First-principles data

ordinary-density a-SiO₂ constructed with a bond-switching algorithm, one Cl2 molecule / transition-state theory on r2SCAN+rVV10 (remark: not checked against measurements; the glass is a bond-switching model; may hold only below about 10^4 Pa; uncertain by an order of magnitude or more; a real film may be far more permeable) / log10 of the permeation coefficient in mol/(m·s·Pa) (low-pressure limit, 25 °C, median of 5 cells): -42.9
wurtzite AlN (P6₃mc), Mg on the Al site next to Zr on the Al site, charge state 0 / DFT-r2SCAN (remark: such values missed their lab check, which had only other elements) / Al 2p binding-energy shift from the defect-free crystal in the initial-state approximation (average of 2 atoms 2.7 Å from the defect center): -0.07 eV / ΔEB(Al 2p) w.r.t. perfect bulk (initial-state approx., 1 atom, 3.4 Å from defect center): -0.23 eV / ΔEB(Al 2p) w.r.t. perfect bulk (initial-state approx., 1 atom, 3.7 Å from defect center): 0.10 eV / Al 2p binding-energy shift from the defect-free crystal in the initial-state approximation (average of 2 atoms 4.1 Å from the defect center): -0.29 eV / Al 2p binding-energy shift from the defect-free crystal in the initial-state approximation (average of 2 atoms 4.3 Å from the defect center): -0.23 eV
encounter complex for gas-phase conversion of AlH₂F and BH₃ into AlH₃ and BH₂F by ligand exchange, spin-zero state / ωB97X-D3(BJ) / entropy minus the summed entropies of the isolated reactants, all at 1 bar and 298 K: -135.6 J/(mol K) / length of the additional Al-B bond between the two reactants: 2.12 Å / Mayer bond order (MBO) of the additional Al–B bond linking the reactants: 0.41 / length of the additional H-B bond between the two reactants: 1.28 Å / Mayer bond order (MBO) of the additional H–B bond linking the reactants: 0.53 / total Hirshfeld charge of the reactant 1 fragment: 0.16 e
NiSi(010) (clean surface, Pnma indexing, b = shortest axis), N atom (in C3H10NSi; bonded to H and Si, and to Si of the surface) of reacted SiMe3(NHSiMe3) (split into C3H9Si (on Si) and C3H10NSi (on Si)), 0.44 nm⁻² coverage / PBEsol ΔSCF on r2SCAN+rVV10 geometries (remark: not checked against measurements; the thin slab distorts; the surface is metastable, as it has a lower form; other products may be lower) / core-level N 1s binding-energy shift (relative to N bonded to H and 2 Si in gaseous SiMe3(NHSiMe3), after adding the adsorbate-free surface's work function): -1.12 eV
Ni solute at the CSL-matched Cu(111)‖Ti(0001) interface, solute coverage 1 atom per 0.66 nm², 4:3 coincidence cell, 30° rotation, Ti strained -0.6% and -0.6% / RPBE (remark: the same calculation in r2SCAN missed its lab check; an idealized interface, with no sites tried inside the Ti; the conductor would break within itself first) / effect of solute on work of separation, per solute atom, Rice-Wang (positive = cohesion-enhancing, negative = embrittling), Ti-side fracture surface carrying the solute: 0.00 eV
AlFI adsorbed on Al-terminated D023-ZrAl3(110) / r2SCAN+rVV10//rev-vdW-DF2 (remark: the same calculation in rev-vdW-DF2 missed its lab check) / formation energy (reference phases: Al(s), HF(g), HI(g), H₂(g)): -3.81 eV
polar orthorhombic (Pca21) HfO2 with Y on 3.12% of the cation sites and P on 3.12% of the cation sites, stress-free, one quasi-random Hf30YPO64 cell / DFT-r2SCAN / mean static relative permittivity at constant strain: 22.1 / clamped static relative permittivity along a (long axis): 19.2 / low-frequency dielectric constant along [010], clamped cell: 23.5 / static dielectric constant parallel to the polarization axis c at constant strain: 23.8
reaction Mo5Si3(s) + Mo(CO)6(g) → 3 SiO2(s) + 6 MoC(s) / RPBE//rev-vdW-DF2 (remark: this method missed its lab check, putting depositions too far uphill) / electronic energy of reaction: -11.54 eV / ΔG at 200 °C with each gas at 1 bar: -9.47 eV / ΔG at 300 °C with each gas at 1 bar: -9.02 eV / ΔG at 400 °C with each gas at 1 bar: -8.58 eV
4H-SiC, W on the Si site, 4H, Si(k) site, charge state +1, 1 unpaired electron, free-carrier scattering neglected, defect concentration 1×10²⁰ cm⁻³, directionally averaged / PBEsol (partly with r2SCAN force constants) + T-matrix and Boltzmann transport (remark: the same calculation in r2SCAN missed its lab check on dopants that give free carriers; leaves out scattering by the defect's spin or reorientation; rough, as its electronic state depends on the k-points; the force constants are rough; sensitive to a small gap between the defect's levels) / lattice thermal conductivity κL at room temperature in the mass-only approximation for defect scattering: 135 W/mK
dissociation of adsorbed SiH₂I₂ into adsorbed SiHI₂ and adsorbed H on Si-terminated MnP-type RhSi(011) (axes b < a < c) precovered with 12.6 Si atoms/nm², surface cell area 1.58 nm² / r2SCAN+rVV10//rev-vdW-DF2 (remark: not checked against measurements; the search may have missed a lower arrangement of the layer) / ΔE of reaction with adsorbates at infinite separation: -0.98 eV
clean monoclinic HfO₂(1̄11) surface, O atom (bonded to C and Si, and to Hf of the surface) of intact adsorbed SiMe3(OMe), 0.76 nm⁻² coverage / r2SCAN ΔSCF on r2SCAN+rVV10 geometries (remark: not checked against measurements) / core-level O 1s binding-energy shift (relative to O bonded to C and Si in gaseous SiMe3(OMe)): 0.70 eV / initial-state part of the O 1s shift (relative to O bonded to C and Si in gaseous SiMe3(OMe)): 2.12 eV / final-state (screening) part of the O 1s shift (relative to O bonded to C and Si in gaseous SiMe3(OMe)): -1.42 eV
lone W adatom on the Zn-alloyed Mo(110) surface, with Zn in 25% of top-layer sites / DFT-PBEsol (remark: not checked against measurements; the added element's arrangement is assumed) / lowest hopping diffusion barrier: 1.687 eV / exchange diffusion barrier with a surface atom: 1.091 eV
N-doped 2H-WS₂ (P63/mmc) with 1% of S sites substituted (3.7×10²⁰ cm⁻³), ordered uncharged dopants in a bulk layered crystal, r2SCAN+rVV10-optimized lattice of the undoped material, spin-orbit effects ignored / TASK on r2SCAN+rVV10 geometries (remark: not checked against measurements) / distance of EF below the VB edge: 0.200 eV / conduction band minimum relative to the Fermi level: 1.491 eV
SrO in the rock-salt structure with Mg occupying 1 of the 16 Sr sites in the cell, at zero stress / DFT-PBEsol (remark: not checked against measurements) / mixing enthalpy at 0 K relative to 0.937 rock-salt SrO + 0.063 rock-salt MgO: 86.8 meV per formula unit
tetragonal (P42/nmc) HfO2 with La on 3.12% of the cation sites and H on 1.56% of the anion sites, stress-free, one quasi-random Hf31LaO63H cell / DFT-HSE06 (remark: not checked against measurements; the tetragonal cell is distorted, and is tetragonal only on average) / computed bandgap (counting any defect levels): 6.0 eV
Mo₃Si (molybdenum silicide) (Pm3̄n), bound C–vacancy pair, with the vacancy on the Si site,, C uptake from CH₄ with H₂ evolution, at a site bordered by 6 Mo, counting the cost of creating the vacancy by moving one Si to its elemental phase / PBEsol on rescaled r2SCAN geometries (remark: not checked against measurements) / E_sol (no ZPE): 6.01 eV / solution energy with zero-point vibrational energy (ZPVE) evaluated at the r2SCAN level: 5.40 eV